Calculated properties

orthorhombic W4TaTi3 (Cmm2) by MACE-MPA-0 (machine-learned potential) -> enthalpy of formation -0.02 eV/atom
(11-20) rhombohedral Sn3Cu2Au surface (R-3), 3.6 Å thick layer by HSEsol -> DOS within ~0.2 eV of EF 0.495 states/eV per atom
orthorhombic Zn3AuNi4 (Pmma), neutral antisite nickel on the zinc sublattice (site 3 of 3), 32-atom simulation cell by HISS -> DOS within ~0.4 eV of EF 0.314 states/eV per atom
tetragonal Mo5Si3 (I4/mcm), V substituting for Mo (6-fold site), 5% V by r2SCAN meta-GGA -> DOS within ~0.4 eV of EF 0.609 states/eV per atom
Mg2Sc3Hf (P4/mmm) by HSE06 hybrid DFT -> DOS within ~0.4 eV of EF 0.726 states/eV per atom, Hill shear modulus 38.88 GPa, VRH-averaged elastic modulus E 95.41 GPa, single-crystal elastic constant C11 125.8 GPa, single-crystal elastic constant C12 5.26 GPa, single-crystal elastic constant C13 47.06 GPa
(11-20) zinc metasilicate ilmenite surface, 4.8 Å thick layer by DFT (PBEsol) -> surface energy per unit area 1.23 J m⁻²
(010) orthorhombic Pd3Ti2 surface (Cmcm), 4.7 Å thick layer by HSE06 hybrid DFT -> work function Φ 4.37 eV
monoclinic Sr8Te3SeH8 (C2/m) by r2SCAN meta-GGA -> enthalpy of formation -1.22 eV/atom
tetragonal CuIrMg4 (I422), cadmium at the magnesium position, 1 out of 32 by r2SCAN meta-GGA -> a-axis lattice constant 6.340 Å, cell parameter along the c axis 5.371 Å, average of the 15 shortest interatomic distances from the doping site 3.145 Å, lattice volume change on a per-atom basis 0.101 %
tetragonal AgPt3Y2Ge4 (P-4m2) by r2SCAN meta-GGA -> DOS within ~0.4 eV of EF 0.388 states/eV per atom
hexagonal CuAuBa (P-6m2), neutral antisite gold on the copper sublattice, 24 atoms per supercell, pure elements as reference by r2SCAN+SOC -> formation energy E_f -1.00 eV
tetragonal Ir3Mg (I4/mmm) by HSE06 hybrid DFT -> DOS within ~0.4 eV of EF 0.504 states/eV per atom
Ge2TeSe (P4/mmm) by RPA@r2SCAN -> enthalpy of mixing ΔH_mix from the Fm-3m end members GeTe and GeSe 28.45 meV per atom
La4Pt3Au (Pmm2), neutral La vacancy (next to 7 Pt), 32-atom cell by HSEsol -> DOS within ~0.4 eV of EF 0.626 states/eV per atom
(100) tetragonal Ni2HfB2 surface (I4/mmm), 8.5 Å thick layer by DFT (PBEsol) -> surface energy per unit area 3.38 J m⁻²
In2Ga2Al3N7 (Cm), B substituting for Al (site 3 of 3), 1 in 6 by r2SCAN+D3(BJ)-ATM -> calculated maximum gap around the Fermi energy 1.845 eV, calculated energy gap between occupied and unoccupied states 1.845 eV
Y3Ni2AuIn3 (P-62m), (10-10) surface, 13.0 Å film by r2SCAN meta-GGA -> work function Φ 3.45 eV
Mg2SeI2, neutral missing magnesium atom in a sheet, 35 atoms per supercell, pure elements as reference by PBEsol+D3 (remark: doubtful: it includes the strain energy of another functional's geometry) -> formation energy E_f 4.80 eV
ThSi2-type YSi2 (I41/amd), Ag substituting for Y, 1 in 18 by r2SCAN meta-GGA -> DOS within ~0.4 eV of EF 0.414 states/eV per atom
monoclinic AgAu2Te4 (C2/c), neutral nitrogen in an interstitial position, 28-atom simulation cell by r2SCAN meta-GGA -> largest displacement of a host atom 0.531 Å
trigonal tantalum disilicide (P3212) by WC -> DOS within ~0.4 eV of EF 0.300 states/eV per atom
monoclinic W2TiHfAs4 (Cm) by LAK (remark: doubtful: it includes the strain energy of another functional's geometry) -> enthalpy of mixing ΔH_mix from the Pmc21 end members TiWAs2 and HfWAs2 8.942 meV per atom
trigonal La6Sb2AsBr6 (P-31m) by rev-vdW-DF2 -> calculated energy band gap 0.00 eV
serrabrancaite (H2MnPO5) by r2SCAN+rVV10 (remark: not the ground state) -> highest spin magnetic moment among all atomic sites 3.439 μB
tetragonal ZnRh2Nb (I4/mmm) by r2SCAN+D3(BJ)-ATM -> DOS within ~0.2 eV of EF 0.347 states/eV per atom, Fermi-surface average of vF 5.958 10⁵ m/s
Cu6Al (R-3m) by BEEF-vdW (remark: doubtful: it includes the strain energy of another functional's geometry) -> enthalpy of formation 0.00 eV/atom
tetragonal MoHf2Ge2 (P4/mbm) by PET-OMat-S (machine-learned potential) -> Hill shear modulus 95.54 GPa, VRH-averaged elastic modulus E 238.2 GPa, single-crystal elastic constant C11 279.7 GPa, single-crystal elastic constant C12 127.0 GPa, single-crystal elastic constant C13 92.57 GPa, single-crystal elastic constant C33 236.9 GPa
(11-20) rhombohedral Al2Ga3P2Sb3 surface (R3m), 6.2 Å thick layer by DFT (PBEsol) -> surface energy per unit area 0.63 J m⁻²
tetragonal Cd12Be3As2Se13 (I-4), dopants on mutually distant sites by DFT-LDA (remark: doubtful: it includes the strain energy of another functional's geometry) -> pair association energy (negative favors association) -0.168 eV
orthorhombic InRh3Mg2 (Cmmm) by HSE06 hybrid DFT -> DOS within ~0.2 eV of EF 0.316 states/eV per atom
Ba6Ni5O15 (R32), Se substituting for Ni (site 2 of 3), 1 in 5 by HSEsol -> calculated maximum gap around the Fermi energy 2.487 eV, calculated energy gap between occupied and unoccupied states 2.487 eV, total magnetization of the cell 4 μB, highest spin magnetic moment among all atomic sites 1.660 μB
orthorhombic In2ZnSe2S2 (Cmm2) by PET-OMat-S (machine-learned potential) -> bulk modulus 37 GPa